Calculated properties

Formula  Case  Method  Remark  Isotropic hyperfine parameter a(⁶⁹Ga) [MHz]  Dipolar hyperfine coupling T(⁶⁹Ga) (A∥ = A_iso + 2T) [MHz]
hexagonal GaN  pair made of a Mn substitutional on Ga and a Ca substitutional on Ga, charge -1, spin 2, about Cs symmetry, nucleus: Ga with 4 N at 1.94 to 1.95 Å, 3.14 Å from the atom with the most spin, mean of 2 alike  r2SCAN on HSE06 geometries  the isotropic part lacks core polarization; in a test radical the isotropic part was over 25% off the all-electron value  16.3  0.87